Calculated properties

SrCaZnP2 (space group Cmc21), (010) surface, 8.0 Å film | DFT (PBEsol) | calculated bandgap 0.59 eV